DFT results

crystal & system & theory & remark & result \\
\hline
diffusion of the Si self-interstitial along the Σ11 (113)[1-10] symmetric tilt grain boundary in fluorite CoSi2 & - & r2SCAN & not checked against measurements; may depend on the cell's width; the defect's lowest form includes an antisite, and might come apart & migration barrier in the easiest direction minus the bulk's, plus the segregation energy -1.56 eV \\
InGaZnO4 quenched into the amorphous state at 270 K ps⁻¹ & O atom (bonded to 1 In and 2 Ga; 2.79 Å from the defect) at an O vacancy with one H 2.7 Å away (charge -1; as H on metal; the missing O was bonded to 1 In, 1 Ga and 1 Zn; the metals nearest to the vacant site are In at 1.3 Å, Ga at 1.6 Å, Zn at 2.7 Å, In at 3.1 Å and Ga at 3.4 Å) & r2SCAN & such values missed their lab check; a learned potential made the glass; metals trap two of the electrons, and in HSE06 such forms are almost never as stable as charge +1 & ¹⁷O quadrupolar coupling constant C_Q 6.21 MHz; asymmetry parameter η of the electric field gradient tensor 0.35 \\
polar Pca2₁ HfO2 with cation-site fractions of 6.25% Mg and 6.25% W & stress-free, one quasi-random Hf28Mg2W2O64 cell & PBEsol & not checked against measurements & Hill bulk modulus, B_H 200 GPa; polycrystalline shear modulus in the Hill approximation 104 GPa \\
bare GaP(110) surface & reaction Si (adatom) + Ga (top layer) → Si (top layer) + Ga (adatom) (an adatom's exchange into the top layer), 1.25 nm² cell & RPBE//r2SCAN+rVV10 & not checked against measurements & activation barrier, largest rise from a minimum to a saddle 0.47 eV; ΔE‡_rev, largest rise from a minimum to a saddle 1.64 eV \\